Simulation summary

Task: estimate the rVV10 result for a sheet of HfTeSe4 [C2/m] (3 layers).
Answer: cleaving energy 0.40 J/m2